{"compound": "OsSi", "space_group": "Pm-3m", "system": "free-standing 1.91 nm thick (100) film, 13 atomic layers, both faces Si-terminated, 300 K, current along [010]", "method": "PBEsol + non-self-consistent spin-orbit coupling on rescaled r²SCAN geometries", "remark": "not checked against measurements; functionals differ widely on its moments; run without spin, though it may be magnetic", "width-normalised Sharvin conductance G_Sh/W [G₀/nm]": 15.5, "ballistic conductance per unit cross-sectional area [×10¹⁵ S/m²]": 0.631, "ballistic conductance per unit area relative to bulk": 1.78, "CRTA conductivity divided by the bulk value at identical τ": 1.01}
{"compound": "atomic O adsorbed on Ru(10-15) precovered with 0.6 cymene per nm²", "system": "1.69 nm² cell, cymene: p-cymene", "method": "RPBE//rev-vdW-DF2", "remark": "the same calculation in rev-vdW-DF2 missed its lab check on clean surfaces; the search may have missed a lower arrangement of the layer", "formation energy relative to H2O(g) and H2(g) [eV]": -0.54}
{"compound": "the first transition state in the aqueous cleavage of the Si-N bond of Si(SiH3)2(NH2)-NHSiH3 (a cluster model of silicon-rich nitride) by F⁻", "system": "3 further explicit waters, etchant at 1 mol/L, associative path; at this point: Si-F forms", "method": "ωB97M-V/SMD//B3LYP-D4", "Wiberg bond order between the central Si and the leaving N": 0.79, "q_IAO(central Si) [e]": 1.02, "IAO partial charge of the leaving nitrogen atom [e]": -1.16, "Wiberg index of the developing Si···F bond": 0.18}
{"compound": "trigonal Ni2Al3", "space_group": "P-3m1", "system": "K-for-Al substitution, lowest-energy inequivalent site", "method": "DFT (r2SCAN)", "Bader charge on K [e]": 0.53, "μ(K) [μB]": 0, "relaxation volume ΔV_rel [Å³]": 16.1, "shortest K-Ni interatomic distance [Å]": 2.39, "shortest K-Al interatomic distance [Å]": 2.89}
{"compound": "hydroxylated bixbyite Y2O3(111) surface with 3.1 bridging OH groups per nm²", "system": "F atom (in C2F3O2; bonded to C, and to Y of the surface) of the adsorbed product of the step OH* + CF3COOH → O2CCF3* + H2O, at a coverage of 0.52/nm²", "method": "HSE06 ΔSCF on r²SCAN+rVV10 geometries", "remark": "not checked against measurements; the product may have lower forms", "E_B(F 1s) − E_B(F 1s, F bonded to C in CF3COOH gas) [eV]": -1.57}
{"compound": "N vacancy decorated with 2 H atoms in the interfacial region of Si3N4 on the polar faces of GaN", "system": "a-Si3N4/GaN(0001) Ga-face, interface 1, 5.1 Å into the a-Si3N4", "method": "HISS", "remark": "one site in one model; the passivant doesn't stay bonded at the defect; includes a wider rearrangement of the stack; the same calculation in HSE06 missed its lab check", "E_t − E_v (+3/+2), GaN [eV]": 1.68, "E_t − E_v (+2/+1), GaN [eV]": 2.29}
{"compound": "Q³ α-cristobalite SiO2(101) surface (4.9 SiOH nm⁻²)", "system": "band of the O-H stretch of weakly hydrogen-bonded OH bonded to Si (4 modes per cell) at the reacting site after the step O-H* + MoOCl4 → O-MoOCl3* + HCl, 1.6 nm² per periodic cell", "method": "rev-vdW-DF2", "remark": "not checked against measurements; the product may have lower forms", "I_IR per cell (E ⊥ surface) [km/mol]": 110}
{"compound": "CH3OH* → CH3* + OH* on Rh(211) precovered with 5.6 Cl atoms/nm²", "system": "slab cell with a surface area of 1.07 nm²", "method": "rev-vdW-DF2", "remark": "not checked against measurements", "reaction energy relative to isolated adsorbed species, without coadsorbate interactions [eV]": 0.23}
{"compound": "the product complex of the gas-phase abstraction Ga(C2H5)3 + NH2 → Ga(CH3CH)(C2H5)2 + NH3", "system": "doublet", "method": "ωB97X-D3(BJ)", "r_C–H (bond cleaved in the reaction) [Å]": 3.24, "MBO of the C–H bond that breaks in the reaction": 0.00, "d(N–H) for the bond formed by the reaction [Å]": 1.01, "N-H Mayer bond order (bond formed by the reaction)": 0.97}
{"compound": "amorphous In-Ga-Zn oxide (In:Ga:Zn = 2:3:1)", "system": "O atom (bonded to 1 In and 2 Ga; 2.84 Å from the defect) (the lower in coupling of 2 such) at an O vacancy holding two H (charge 0; as two H on metals; the missing O was bonded to 1 In and 2 Ga; nearest metals Ga at 1.8 Å, In at 2.2 Å, Ga at 2.4 Å, Ga at 3.4 Å and Ga at 3.8 Å)", "method": "HSE06 on r²SCAN geometries", "remark": "such values missed their lab check; a learned potential made the glass", "electric quadrupole coupling constant C_Q of the O-17 nucleus [MHz]": 4.71}
{"compound": "wurtzite AlN", "space_group": "P63mc", "system": "Ge on Al's site next to a vacancy of N, charge -1, spin 1/2, about Cs symmetry, nucleus: Al with 3 N at 1.92 to 1.96 Å, 2.77 Å from the atom with the most spin, mean of 2 alike", "method": "r²SCAN on HSE06 geometries", "remark": "this charge is never the stable one; the isotropic part lacks core polarization", "isotropic ²⁷Al HFCC [MHz]": 298, "²⁷Al anisotropic hyperfine constant b (A∥ = a + 2b) [MHz]": 18.5}
{"compound": "Ga_Hf near the a-HfO2/a-In3GaZn2O8 interface", "system": "a-HfO2 side, 0.7 Å from interface 2, site with 8 O nearest neighbors", "method": "HISS", "remark": "one site in one model; shallow levels aren't counted", "q(E_F = E_VBM), a-In3GaZn2O8 [e]": 0.00, "stable charge q with the Fermi energy at the amorphous In3GaZn2O8 conduction-band edge [e]": -1}
{"compound": "Sb at the coincidence boundary between Mo (110) and Ru (0001)", "system": "area per solute 1.05 nm², surface cell ratio 15:16, relative rotation 24.7°, residual Ru strain 3% / 0.9%", "method": "DFT (PBEsol)", "remark": "the same calculation in r2SCAN missed its lab check; an idealized interface, with no sites tried inside the Ru", "Rice-Wang change in work of separation per solute atom, solute on the Ru fracture surface (negative if embrittling) [eV]": -1.96}
{"compound": "aqueous [Ru(NO3)2(OH)(H2O)3] complex", "system": "octahedral, doublet, ligand bound by 2 O; ligand, in any protonation state: nitrate", "method": "B3LYP-D4/C-PCM with no outer waters", "max. harmonic vib. freq. [cm^-1]": 3786}
{"compound": "the gas-phase insertion ScBr3 + GeH2 → Sc(GeH2Br)Br2", "method": "ωB97X-D3(BJ)", "remark": "the bond is only partly broken in the product", "Sc···Br separation in the product after cleavage of this bond [Å]": 2.57, "MBO of the broken Sc–Br bond in the product": 0.67, "Sc-Ge distance in the product (new bond) [Å]": 2.65, "Mayer bond order (MBO) of the newly formed Sc–Ge bond in the product": 0.74, "Ge-Br distance in the product (new bond) [Å]": 2.54, "Mayer bond order (MBO) of the newly formed Ge–Br bond in the product": 0.56}
{"compound": "intermediate local minimum on the potential energy surface of the gas-phase protolysis RhF6 + CH3SH → Rh(CH3S)F5 + HF", "system": "multiplicity 4, sole reacting bonds old Rh-F and new H-F", "method": "ωB97X-D3(BJ)", "d(H–F) for the bond formed by the reaction [Å]": 1.01, "H-F Mayer bond order (bond formed by the reaction)": 0.72}
{"compound": "beta-gallia", "space_group": "C2/m", "system": "Bi-for-Ga substitution, Ga sublattice position coordinated by 6 O atoms, mean separation 2.00 Å, total spin magnetization 1 μB (charge state +1), 0 μB (charge state 0)", "method": "hybrid DFT (HSE06)", "E(+/0) - E_VBM [eV]": 2.09, "E_CBM - E(+/0) [eV]": 2.12}
{"compound": "Al(C2H5)3 adsorbed on the Al-terminated (110) face of Al3Ti after preadsorption of 7.1 CH3 species per nm²", "system": "slab cell with a surface area of 1.4 nm²", "method": "rev-vdW-DF2", "remark": "this method missed its lab check on clean surfaces; it may split as it lands; the layer has a lower arrangement that the search missed; the search may have missed a lower arrangement of the layer; the layer is metastable", "E_ads (negative if bound) [eV]": -0.62}
{"compound": "HfH(NH2)* → Hf(NH2)* + H* on Hf/N-terminated HfN(100)", "method": "rev-vdW-DF2", "remark": "this method puts whole depositions too far uphill", "reaction energy relative to isolated adsorbed species, without coadsorbate interactions [eV]": 0.99}
{"compound": "2×1-reconstructed Ge(001), otherwise H-terminated", "system": "reaction CH3* + H* → CH4(g) (recombinative desorption) at facing atoms of two dimer rows (Ge-CH3 and Ge-H), in-plane supercell area 2.56 nm²", "method": "transition-state theory on RPBE//r²SCAN+rVV10", "remark": "r2SCAN+rVV10 missed its lab check on barriers", "log10(k/s⁻¹) at 300 °C": -5.4, "log10(k/s⁻¹) at 400 °C": -2.7, "log10(k/s⁻¹) at 500 °C": -0.6}
{"compound": "surface reaction Si2H6* → SiH3SiH2* + H* on the silicon-terminated (111) face of C54-phase TiSi2 at an initial C6H6 coverage of 1.7 per nm²", "system": "slab cell with a surface area of 1.82 nm²", "method": "rev-vdW-DF2", "remark": "this method missed its lab check on clean surfaces' barriers; the clean surface's value is doubtful; the clean surface's cell may differ in width", "change in apparent activation energy relative to the clean surface, both measured from the gas phase [eV]": -0.06}
{"compound": "shorted MIM capacitor with a wurtzite Al0.67Sc0.33N(0001) dielectric and W(110) electrodes", "system": "8 cation planes thick, ordered alloy with zigzag chains of the rarer cation, bcc W strained to fit the film, abrupt single-domain model, with 1 N added for each outermost cation at its top interface, polarized away from the top interface, planes counted from the interface that the polarization points away from", "method": "r²SCAN+rVV10", "remark": "not checked against measurements; an electrode reconstructed", "average cation Bader charge in cation layer 1 [e]": 2.22, "average cation Bader charge in cation layer 2 [e]": 2.23, "average cation Bader charge in cation layer 3 [e]": 2.23, "average cation Bader charge in cation layer 4 [e]": 2.23, "average cation Bader charge in cation layer 5 [e]": 2.23, "average cation Bader charge in cation layer 6 [e]": 2.23}
{"compound": "Ti in place of one N atom 2.1 Å below the TiN(100) surface", "system": "Ti relaxes off the site", "method": "RPBE on rescaled rev-vdW-DF2 geometries", "remark": "the same calculation in rev-vdW-DF2 missed its lab check on pure metals; metastable, as a structure with a displaced host atom lies over 1 eV lower; reference state: run without spin, though it may be magnetic", "segregation energy E_seg with respect to the same type of site at a depth of 4.3 Å (negative if this site is favoured) [eV]": 0.40}
{"compound": "cleavage of the Si–O bond of a Si(OH)2-O unit in the ring cluster Si(OH)2O(SiH2O)3 (modelling SiO2) by H3PO4 in the presence of H3O⁺ in aqueous solution", "system": "3 extra explicit H2O, [preassociated etchant] = 1 M, associative mechanism", "method": "r²SCAN-D4/SMD//B3LYP-D4", "remark": "this method missed its lab check; the change with temperature is unreliable", "log10 of the per-bond transition state theory rate in s⁻¹ at 80 °C with 1 M preformed etchant complex": 1.0, "log10 of the per-bond transition state theory rate in s⁻¹ at 160 °C with 1 M preformed etchant complex": 1.0}
{"compound": "a-HfO2/a-InGaZnO4 stack", "system": "Ga atom (bonded to 5 O at 1.88 to 2.05 Å; 2.4 Å from the defect's centre; 2.6 Å into the amorphous InGaZnO4 from the interface) at an O vacancy (charge +2; 0.9 Å into the amorphous InGaZnO4 from the interface) in a stack", "method": "r²SCAN ΔSCF on HSE06 geometries", "remark": "atoms' shifts narrowly missed their lab check; one small model of the interface; includes a wider rearrangement of the stack", "Ga 2p binding energy shift relative to the average inside the defect-free amorphous InGaZnO4 [eV]": 0.39}
{"compound": "Se vacancy with added 2 F near the interface of amorphous Al2O3 on monolayer WSe2", "system": "defect depth 1.6 Å from interface 1, host monolayer WSe2", "method": "r²SCAN+rVV10", "remark": "one site in one model; includes a wider rearrangement of the stack; not checked against measurements", "reaction energy for passivation exchanging atoms with gas-phase F2, Fermi level at mid-gap of monolayer WSe2, exothermic negative [eV]": -8.12, "passivation reaction energy (negative if exothermic) from 2 HF, releasing H2 (Fermi level at mid-gap of monolayer WSe2) [eV]": -2.49}
{"compound": "cubic diamond (carbon)", "system": "Cd at a substitutional site, total magnetic moment 1 μB for q = -1 and 0 μB for q = -2", "method": "HISS", "remark": "such values missed their lab check", "0 K emission peak width (FWHM) for capture of a CBM electron by the -1 charge state [eV]": 0.20, "full width at half maximum of the emission band at 0 K for hole capture at charge -2 [eV]": 0.20}
{"compound": "amorphous In-Ga oxide (In:Ga = 3:1)", "system": "O atom (bonded to 3 In; 2.59 Å from the defect) at an O vacancy holding one H (charge +1; as H on metal; the missing O was bonded to 2 In and 2 Ga; nearest metals Ga at 1.9 Å, In at 2.3 Å, Ga at 2.4 Å, In at 2.5 Å and Ga at 3.4 Å)", "method": "LAK on r²SCAN geometries", "remark": "such values missed their lab check; a learned potential made the glass; the structure isn't a minimum in HSE06; includes a lasting rearrangement of the glass", "electric quadrupole coupling constant C_Q of the O-17 nucleus [MHz]": 4.43}
{"compound": "hexagonal germanium oxide", "system": "vanadium at an interstitial site, lowest-energy state along the hop path", "method": "DFT (r2SCAN)", "remark": "a rival form or path lies close; not checked against measurements", "relaxation volume at charge +2, Fermi level at the top of the valence band [Å³]": 12.2, "relaxation volume of the defect with charge +2, electron chemical potential at the CBM [Å³]": 25.6}
{"compound": "adsorbed NH2 on Mo(321) (cyclopentadienyl precoverage 2.4 nm⁻²)", "system": "slab cell with a surface area of 1.67 nm²", "method": "r²SCAN+rVV10//rev-vdW-DF2", "remark": "the same calculation in rev-vdW-DF2 missed its lab check on clean surfaces; the layer rearranges into a lower form than its reference; the clean surface's cell may differ in width", "change in adsorption energy relative to the clean surface (positive = weaker binding) [eV]": 0.33}
{"compound": "MFM capacitor at V = 0 (film: Pca21 ZrO2 (111), both electrodes: Ru (0001))", "system": "film thickness: 10 cation planes, electrodes: hcp Ru strained to the film, interfaces: abrupt, single domain, P reference: cubic fluorite", "method": "r²SCAN+rVV10", "remark": "not checked against measurements", "E_z in the film (+z along the out-of-plane polarization) [MV/cm]": 0.9}
{"compound": "orthorhombic hafnium dioxide", "space_group": "Pca21", "system": "H at an interstitial site paired with a N-for-O substitution, charge -1, spin 1/2, on the O site with 3 Hf at a mean 2.10 Å, about C1 symmetry, nucleus: N with 1 H at 1.02 Å and 3 Hf at 2.09 to 2.24 Å, part of the defect, 3.46 Å from the atom with the most spin", "method": "r²SCAN on HSE06 geometries", "remark": "this charge is never the stable one; the electron may be partly the host's own", "¹⁴N nuclear quadrupole coupling constant [MHz]": 2.59, "integrated spin magnetization in the atom's Voronoi volume [electrons]": 0.001}